gas-phase abstraction Ru(acac)2(CO)2 + H → Ru(CH3C(O)CHC(CH2)O)(acac)(CO)2 + H2, acac: acetylacetonate | transition-state theory with Eckart tunneling on PBE0-D3(BJ)//ωB97X-D3(BJ) (remark: not checked against measurements) | log10 of the high-pressure-limit rate constant (cm³ molecule⁻¹ s⁻¹) at 100 °C -12.9 | log10 of the high-pressure-limit rate constant (cm³ molecule⁻¹ s⁻¹) at 200 °C -12.5 | log10 of the high-pressure-limit rate constant (cm³ molecule⁻¹ s⁻¹) at 300 °C -12.2 | log10 of the high-pressure-limit rate constant (cm³ molecule⁻¹ s⁻¹) at 400 °C -11.9
gas-phase reaction HF + SiCl(OSiH3)3 → HCl + SiF(OSiH3)3, second reactant: a molecular model of a chloride; surface modeled: silica | transition-state theory with Eckart tunneling on PW6B95-D3(BJ)//ωB97X-D3(BJ) (remark: not checked against measurements) | log10 of the high-pressure-limit rate constant (cm³ molecule⁻¹ s⁻¹) at 100 °C -29.8 | log10 of the high-pressure-limit rate constant (cm³ molecule⁻¹ s⁻¹) at 200 °C -26.5 | log10 of the high-pressure-limit rate constant (cm³ molecule⁻¹ s⁻¹) at 300 °C -24.3 | log10 of the high-pressure-limit rate constant (cm³ molecule⁻¹ s⁻¹) at 400 °C -22.7